## adsorbed Al(CH3)3 on NiAl(110) (mixed Al/Ni termination, PF3 precoverage 3.2 nm⁻²), surface cell area 0.94 nm²
rev-vdW-DF2 results
remark: it may split as it lands
shortest bond from adsorbate Al to surface Ni: 2.49 Å
shortest bond from adsorbate Al to surface Al: 2.84 Å
shortest bond from adsorbate C to surface Al: 2.16 Å
longest Al-C bond length within the adsorbate: 2.23 Å